Simulation summary

| Formula | Symmetry | Theory | Remark | Result |
|---|---|---|---|---|
| film of TiN(100) [Fm3̄m] on Cs₂ZrCl₆(100) [Fm3̄m] | - | r2SCAN+rVV10 with HSE06 band edges | this method failed a lab check: a barrier's change between two metals on one substrate | Schottky barrier Φn 0.648 eV; Schottky barrier Φp 4.28 eV |
| CoAl(110) on top of HfO₂(111) (baddeleyite structure) | - | r2SCAN+rVV10 | - | equilibrium interface separation deq 1.55 Å |
| Rh on CdTe(110) | - | r2SCAN with HSE06 band edges | this method failed a lab check: a barrier's change between two contacts on one III–V crystal; this method failed a lab check: a barrier's change between two nitrides or other such compounds on Si or Ge | Schottky barrier Φn 0.0255 eV; Schottky barrier Φp 1.22 eV |
| CuGaO₂(011̄2) [R3̄m]/MoSe₂(0001) [P6₃/mmc] heterointerface, fit 2 | - | r2SCAN+rVV10 with HSE06 band edges | - | valence band discontinuity ΔEv (positive if higher in CuGaO₂) -0.717 eV; conduction band discontinuity ΔEc (positive if higher in CuGaO₂) 0.322 eV |
| Co4Rh4Si | I4/mmm | r2SCAN | - | calculated density 9.90 g/cm3; signed distance to the hull of all other phases (positive above) 79 meV/atom; cohesion energy 5.20 eV atom⁻¹; electronic density of states at the Fermi level N(EF) 0.84 per eV per atom |
| RuO₂(100) [P4₂/mnm]/HfC(100) [Fm3̄m] interface | - | r2SCAN+rVV10 | - | separation work 1.86 J m-2; shortest nearest-neighbour distance across the interface 1.46 Å; work function of RuO₂ minus that of HfC 1.53 eV |
| AlGeTe₃ | R3̄, no. 148 | derived from HSE06 and from an estimate of the branch point (r2SCAN+rVV10) | - | shifted branch-point energy relative to the conduction band minimum -0.995 eV |
| Na₂Se(110) [Fm3̄m]/InAs(110) [F4̄3m] heterointerface, fit 3 | - | r2SCAN+rVV10 with HSE06 band edges | - | valence band discontinuity ΔEv (positive if higher in Na₂Se) -1.66 eV; conduction band discontinuity ΔEc (positive if higher in Na₂Se) 0.997 eV |